DFT results

| formula | space group | case | method | remark | result |
|---|---|---|---|---|---|
| Ge2InGaBi2Se2 | P3m1 | 2/2 SL | r2SCAN+D3(BJ) | - | E_form -0.22 eV per atom |
| ZrRb2I3Br3 | R-3m | 2/2 SL | DFT-PBEsol | - | mean atomic volume 38.1 Å³/atom |
| Al2NiCoTi | Pm | 1/1 SL | EAM (force field) | doubtful: it relaxed to a cell whose proportions differ from the given one's by over 8% | mean atomic volume 14.7 Å³/atom |
| NiMnSeS | P-4m2 | 4/4 SL | r2SCAN+rVV10 | - | mean atomic volume 17.1 Å³/atom |
| MgAlGaSe4 | P2 | 2 + 2 superlattice | DFT-HSE06 | - | E_form -1.02 eV per atom |
| Cu3PtCo2 | Amm2 | - | DFT-r2SCAN | doubtful: it includes the strain energy of another functional's geometry | E_form 0.05 eV per atom |
| Mg2CaS3 | P-3m1 | - | DFT-PBEsol | - | reciprocal of the direction-averaged inverse hole effective mass 0.502 m_0 |
| CaSrGe2O6 | Pmma | 2/2 SL | DFT-PBEsol | - | Hill shear modulus 125.5 GPa; modulus of elasticity (Hill average) 307.5 GPa; isotropic Poisson ratio (VRH) 0.225; aggregate compressional wave velocity VP 7.867 km/s; aggregate shear-wave velocity VS 4.687 km/s; θD from the mean sound velocity 700.6 K |
| In4Sr3BaAs2P2 | I4mm | 1/1 SL | DFT (LDA) | - | calculated band gap 0.00 eV |
| SnZrO4 | Cmmm | 1/1 SL | DFT-r2SCAN | - | reciprocal of the direction-averaged inverse hole effective mass 1.713 m_0 |
| GeScBiS2Te2 | Imm2 | 3 + 3 superlattice | DFT-r2SCAN | - | calculated band gap 0.00 eV |
| MgAgCaSr | Pm | 1/1 SL | PET-MAD-S 1.6 (machine-learned potential) | - | E_form -0.14 eV per atom |
| MgMnSe2 | P4/mmm | 1 + 1 superlattice | AM05 | not the ground state | calculated band gap 0.00 eV |
| NiCo2Fe2Ir | P2_1 | 2/2 SL | DFT (LDA) | - | net magnetization 1.18 μB/atom |
| CdMnSe2 | P-6m2 | 2/2 SL | MACE-MPA-0 (machine-learned potential) | not the ground state | bulk modulus 61 GPa |
| GaAlTe2 | P4/nmm | 2/2 SL | DFT-PBEsol | - | θD from the mean sound velocity 235.4 K |
| AlCo4Mn2Ge | P4/mmm | 1/1 SL | DFT-PBEsol | - | E_form -0.33 eV per atom |
| PbTlSeBr | R3m | - | RPA@r2SCAN | - | E_form -0.79 eV per atom |
| Mo2NiPt | P2/m | 2 + 2 superlattice | DFT-PBEsol | - | mean atomic volume 13.9 Å³/atom |
| Sb2SSe2 | - | freestanding sheet, two monolayers in the same orientation, selenium above selenium | DFT (LDA) | - | ionization potential 5.29 eV |
| Rb2MnBr2Cl2 | Cmm2 | 2 + 2 superlattice | DFT-HSE06 | not the ground state | calculated band gap 3.77 eV |
| Cu3BaSi | P4/nmm | - | SevenNet-0 (machine-learned potential) | - | mean atomic volume 19.4 Å³/atom |
| Pd3S | Cmcm | - | HISS | - | D(E) averaged from about 0.4 eV below to about 0.4 eV above EF 0.258 states/eV per atom |
| VGdO4 | I4_1/amd | - | DFT-HSE06 | doubtful: it includes the strain energy of another functional's geometry | E_form -3.11 eV per atom |